Simulation summary

CuMg2GaS4 in Pmn21 | r2SCAN+rVV10 | density ρ 3.16 g/cm³ | formation energy ΔE_cp relative to the most competing phases 50 meV/atom | energy of cohesion 4.03 eV per atom
HfTi2C3 in P-3m1, spin polarisation off | r2SCAN meta-GGA | density ρ 7.85 g/cm³ | energy of cohesion 7.40 eV per atom | DOS(E_F) 0.125 per eV per atom
Bi4Sb3Te in R3m | r2SCAN+rVV10 | density ρ 8.60 g/cm³ | formation energy ΔE_cp relative to the most competing phases 56 meV/atom | energy of cohesion 2.62 eV per atom | DOS(E_F) 0.56 per eV per atom
MgGa2SnN4 in Pmn21 | r2SCAN meta-GGA | density ρ 5.58 g/cm³ | formation energy ΔE_cp relative to the most competing phases 20 meV/atom | energy of cohesion 4.26 eV per atom